Calculated properties

revPBE gives Y2PN (P4/mmm) (remark: doubtful: it includes the strain energy of another functional's geometry) an energy relative to the composition-weighted average of YN and YP in their Fm3̄m forms of 320.7 meV per atom.